Mn₂FeSi (F4̄3m, No. 216) was studied in r2SCAN meta-GGA, where its formation energy equals -0.2 eV/atom.
Y₃Co₈Sn₄ (P6₃mc, No. 186) was studied in r2SCAN meta-GGA, where its formation energy equals -0.3 eV/atom.
Within r2SCAN+rVV10, Th₂Cu₂Sn (P4/mbm, No. 127) is found to have a formation energy of -0.4 eV/atom.
HfVO4 (C2/m) was studied in r2SCAN meta-GGA, where its formation energy equals -3.2 eV/atom.
Within r2SCAN meta-GGA, ordered Sc₂Te₂.₅Se₀.₅ (C2/m, No. 12) is found to have a formation energy of -1.5 eV/atom.
LiCoCrO4 (C2/c) was studied in r2SCAN+U, where its formation energy equals -1.8 eV/atom.
MgNi₂F₆ (P4₂/mnm, No. 136) was studied in r2SCAN+U, where its formation energy equals -2.8 eV/atom.
Within r2SCAN meta-GGA, FeSi-type RuSi (P213) is found to have a formation energy of -0.7 eV/atom. In the lab, RuSi (phase not stated) shows a formation enthalpy of -84.5 kJ/mol (298 K).
Tl₂MnSiTe₄ (I4̄2m, No. 121) was studied in r2SCAN+rVV10, where its formation energy equals -0.4 eV/atom.
YNiC (P4₂/mmc, No. 131) was studied in r2SCAN meta-GGA, where its formation energy equals -0.5 eV/atom.
Gd₂IrHg (P4/mmm, No. 123) was studied in r2SCAN+rVV10, where its formation energy equals -0.7 eV/atom.
Within r2SCAN meta-GGA, TlMgF3 (Pm-3m) is found to have a formation energy of -3.1 eV/atom.